Q: What does PBEsol give for tetragonal ZnCuY₂As₂O₂ [P-4m2] (under biaxial strain of +0.8% in the (110) plane) (remark: without LO-TO splitting)?
A: The highest phonon wavenumber at q = 0 (without LO–TO splitting) is 535 cm-1.

Task: estimate the PBEsol result for rhombohedral PbCoF₆ [R-3] (remark: without LO-TO splitting).
Answer: highest phonon wavenumber at q = 0 (without LO–TO splitting) 430 cm-1